Calculated properties

Compound & Space group & System & Functional & Static dielectric constant \\
\hline
YAgSe2 & C2/m & -1% biaxial strain in the (010) plane & r2SCAN & 13 \\